Simulation summary

compound & symmetry & theory & remark & result \\
\hline
Zr2Sn & P63/mmc & LDA & doubtful: it includes the strain energy of another functional's geometry & energy difference ΔE with respect to the I4/mcm phase -56.46 meV/atom \\
Ni$_{3}$Ir$_{2}$CoSi$_{6}$ & P4mm, tetragonal & PBEsol & - & V/N 12.1 Å³ per atom \\